Calculated properties

r2SCAN+rVV10 run on amorphous As31Ge16Se53 (remark: a learned potential made the glass; its conductivities tend to be high) finished: Cahill-Pohl minimum thermal conductivity at 300 K = 0.27 W/(m K), Cahill-Pohl lower limit to the thermal conductivity at high T = 0.28 W/(m K), longitudinal elastic wave speed = 2.27 km s⁻¹, shear sound velocity = 1.23 km s⁻¹
r2SCAN+rVV10 run on amorphous 78.8SiO2–16.4Y2O3–4.8Al2O3 (mol%) (remark: a learned potential made the glass) finished: Cahill-Pohl minimum thermal conductivity at 300 K = 1.0 W/(m K), Cahill-Pohl lower limit to the thermal conductivity at high T = 1.2 W/(m K), longitudinal elastic wave speed = 5.64 km s⁻¹, shear sound velocity = 3.14 km s⁻¹